Simulation summary

rVV10 run on MoSSe (P-3m1), atomically thin sheet, layer number N = 1 (remark: doubtful) finished: electron affinity = 3.70 eV
PBE run on W3Ge2Si4 (C2/m) finished: density of electronic states g(E) within roughly 0.4 eV on either side of the Fermi level = 0.164 states/eV per atom
PBE+D2 run on 4H-Ag (P63/mmc), (0001) surface, 11.7 Å film finished: calculated VBM–CBM gap = 0.00 eV [experimental value: bulk Ag (Fm-3m): band gap = 0 eV (a metal, no gap)]
r²SCAN run on Pb6SeS5(010) surface (C2/m), 6.4 Å thin film finished: E_vac − E_F = 4.37 eV
r²SCAN run on Ga3Ge2 (R-3m) finished: density of electronic states g(E) within roughly 0.4 eV on either side of the Fermi level = 0.420 states/eV per atom
PBEsol run on MgZnF4(100) surface (Cmmm), 13.4 Å thin film finished: electron affinity = 4.77 eV
PBE run on fcc palladium(001) surface, 13.8 Å thin film finished: γ_surf = 1.57 J/m2 [experimental value: Pd (fcc, Fm-3m): mean surface energy = 2.1 J/m²]
r²SCAN run on CsCrS2(11-20) surface (R-3m), 3.7 Å thin film finished: γ_surf = 0.23 J/m2
LDA run on Co2GaAl(110) surface (P4/mmm), 10.1 Å thin film finished: density of electronic states g(E) within roughly 0.2 eV on either side of the Fermi level = 0.661 states/eV per atom
r²SCAN run on ScNbO4 (scandium niobate) (I-4m2) (remark: doubtful) finished: hole effective mass (harmonic mean over directions) = 2.150 m0
PBE+D3(BJ) run on wurtzite aluminium phosphide(10-10) surface (P6_3mc), 13.3 Å thin film (remark: doubtful: it includes the strain energy of another functional's geometry) finished: γ_surf = 1.08 J/m2
RPBE run on BaBe3O4 (P-62c), neutral beryllium monovacancy (3-fold site), relative to the pure elements, supercell of 64 atoms (remark: doubtful: it includes the strain energy of another functional's geometry) finished: formation enthalpy = 7.52 eV